DFT results

crystal & space group & theory & electrons per atom (filled shells, C 2p) & band centre from the valence band top (filled shells, C 2p) [eV] & electrons per atom (filled shells, Br 4p) & band centre from the valence band top (filled shells, Br 4p) [eV] \\
\hline
C₆H₁₆Br₄CuN₂ & P1̄ & r2SCAN+rVV10 & 2.9 & -5.31 & 5.6 & -1.44 \\